{"formula": "K2FeFCl4", "sg": "P4/mmm", "xc": "r²SCAN", "remark": "not the ground state", "highest spin moment of any atom [μ_B]": 4.106}
{"formula": "Mn4MgS4Te", "sg": "I-4m2", "xc": "TASK", "highest spin moment of any atom [μ_B]": 4.565}
{"formula": "Ag3MnSe4", "sg": "I-42m", "case": "opposite spins on successive (110) layers", "xc": "HSE", "highest spin moment of any atom [μ_B]": 3.456}
{"formula": "TiYF6", "sg": "Fm-3m", "case": "(110) biaxial strain, ε_∥ = +1%, ε_⊥ = 0", "xc": "r²SCAN", "highest spin moment of any atom [μ_B]": 0.906}
{"formula": "PtCoBr6", "sg": "C2/m", "case": "ferromagnetic", "xc": "DFT-LDA", "highest spin moment of any atom [μ_B]": 2.287}
{"formula": "Ca2MnBr6", "sg": "R-3", "xc": "rev-vdW-DF2", "highest spin moment of any atom [μ_B]": 4.400}
{"formula": "ZrCuF6", "sg": "I4/m", "xc": "OFR2", "highest spin moment of any atom [μ_B]": 0.782}
{"formula": "Ni5Ba6O15", "sg": "R32", "case": "biaxially strained by +2% in the (10-10) plane", "xc": "GGA-PBEsol", "highest spin moment of any atom [μ_B]": 1.475, "strain energy per atom [meV atom⁻¹]": 6.546, "average in-plane normal stress (+ tensile, − compressive) [GPa]": 3.978}